Computed values

compound & symmetry & method & unscreened Drude plasma energy [eV] & minimum unscreened ħω_p over polarizations [eV] & lowest volume plasmon energy E$_p$ [eV] & percentage of solar radiation absorbed by an opaque slab [%] & visible light transmittance of a 10 nm film [%] & energy width ΔE of the hyperbolic window [eV] \\
\hline
ScPd4Sb & C2/m & r²SCAN & 4.72 & 4.06 & 11.67 & 46 & 29 & 0.00 \\